[ωB97M-V//ωB97X-D3(BJ)] gaseous AlBr3(SMe2), name: tribromo(dimethyl sulfide)aluminium: change in the cation's energy on relaxing from the neutral's geometry = -0.67 eV
[r2SCAN-D4//ωB97X-D3(BJ)] gas-phase dissociative ionization e⁻ + W(NtBu)(NMe2)2 → W(NMe2)2 + NtBu⁺ (rearranged) + 2 e⁻ (remark: not checked against measurements; a ground state's spin is unsure): thermochemical threshold energy at 0 K = 11.78 eV
[PBEsol ΔSCF on r2SCAN+rVV10 geometries] clean MgO(100), surface Mg atom (bonded to 5 O; 2.2 Å below the adsorbate-free surface's top heavy atom) beside intact adsorbed SiH2Cl2, adsorbed at an areal density of 0.71/nm² (remark: its lab check passed, but had no case like this; a bond of the surface opens): core-level Mg 2p3/2 binding-energy shift (relative to the substrate's own line) = 0.47 eV
[a collision-limit estimate on r2SCAN-D4//PBE0-D3(BJ)] gas-phase reaction Al(iBu)Cl2 → AlCl2 + iBu (remark: not checked against measurements): log10 of an upper bound on the high-pressure rate constant in s⁻¹ (200 °C) = -14.2, log10 of an upper bound on the high-pressure rate constant in s⁻¹ (300 °C) = -8.3, log10 of an upper bound on the high-pressure rate constant in s⁻¹ (400 °C) = -4.1
[r²SCAN] Al3Ti (I4/mmm, No. 139), Ti self-interstitial, D0₂₂ phase (remark: a host atom left its site as it relaxed): relaxation volume (256-site supercell) = 26.7 Å³, distance from the defect atom to the nearest Al atom = 2.47 Å
[RPBE at r2SCAN's lattice] monoclinic HfO2, substitutional Sn impurity at the Hf site adjacent to a substitutional C impurity at the O site, charge +4, at a 3-fold site of O, C1 symmetry, local vibrational mode: the 3rd highest of 3, mostly of atoms other than the defect's C (remark: its lab check passed, but had no case like this): harmonic wavenumber = 1055 cm-1
[HISS] •Si≡O3 defect near the SiO2/Si(001) interface, 3.1 Å into the amorphous SiO2 from interface 1, total charge 0, reaction: Si• + H2 → Si-H + H (remark: one path at one site in one model; the same calculation in HSE06 missed its lab check): forward barrier = 0.48 eV
[LAK] interstitial O in a stack of monoclinic HfO2(010) between W(110) electrodes, 10.2 Å from the electrode's outer plane at interface 2, in the monoclinic HfO2, 9.4×10¹³ per cm² (remark: one site in one model): charge state at the electrode's Fermi level = -2 e, number of Bader electrons that the electrode gains from the defect = -0.58, Bader charge of the O atom = -1.34 e
[transition-state theory on r2SCAN+rVV10] amorphous Si3N4 with 4.3×10¹⁴ cm⁻² NH2 and 4.3×10¹⁴ cm⁻² NH, reaction [C2H3O2]* + Hf(MeCp)2Me2 → Me* + [C2H3O2]Hf(MeCp)2Me (Hf(MeCp)2Me2 = dimethylbis(methylcyclopentadienyl)hafnium) at a full inhibitor layer of acetic acid (bound by AcOH + NH2* → C2H3O2* + NH3; 4.3 per nm²), 1.16 nm² periodic slab, gas held at 10 Pa (remark: not checked against measurements; an unconfirmed saddle; its edge-sharing tetrahedra may be unusually reactive; one patch of a glass that a learned potential made; the slab has a lower form; with estimated vibrations): Arrhenius activation energy of the reaction from the adsorbed state (250 °C) = 2.47 eV, log10 of the prefactor of the reaction from the adsorbed state in s⁻¹ (250 °C) = 11.3, log10 of the rate constant of the reaction from the adsorbed state in s⁻¹ (250 °C) = -12.5, log10 of the reverse rate constant in s⁻¹ (250 °C) = -17.8, log10 of the reaction probability per collision (250 °C) = -23.0
[r²SCAN] amorphous InGaZnO4 quenched at 270 K/ps, In atom (bonded to 6 O; to 5 O without the defect; 3.00 Å from the defect) at interstitial H (charge -1; as a hydroxyl; nearest metals In at 2.5 Å, In at 2.5 Å, In at 2.8 Å, Zn at 2.8 Å and In at 3.0 Å) (remark: such values missed their lab check, which had only other elements; a learned potential made the glass; metals trap two of the electrons, and in HSE06 such forms are almost never as stable as charge +1): quadrupole coupling C_Q of ¹¹⁵In = 183 MHz, field-gradient asymmetry η = 0.50
[ωB97M-V//r2SCAN+rVV10] clean GaAs(110), neutral In atom on Ga's site, 1.35 nm² cell (remark: r2SCAN+rVV10 missed its lab check): segregation energy from the sixth atomic layer to the top atomic layer (negative if favourable) = -0.16 eV, segregation energy from the sixth atomic layer to the second atomic layer (negative if favourable) = -0.10 eV, segregation energy from the sixth atomic layer to the third atomic layer (negative if favourable) = -0.02 eV, segregation energy from the sixth atomic layer to the fourth atomic layer (negative if favourable) = 0.00 eV
[LAK on r2SCAN geometries] amorphous Ga2O3 (a-Ga2O3), Ga atom (neighbours O at 1.88, 1.90, 1.95 and 2.08 Å; H at 1.59 Å; nearest metal Ga at 2.94 Å; 1.59 Å from the defect) at an O vacancy holding one H (charge 0; as H on metal; the missing O was bonded to 3 Ga; nearest metals Ga at 1.7 Å, Ga at 1.9 Å, Ga at 2.1 Å, Ga at 2.8 Å and Ga at 3.1 Å) (remark: a learned potential made the glass; this form is never the stable one in HSE06): net s spin on the atom (in its PAW sphere) = 0.007 electrons, net p spin on the atom (in its PAW sphere) = 0.007 electrons, net d spin on the atom (in its PAW sphere) = 0.002 electrons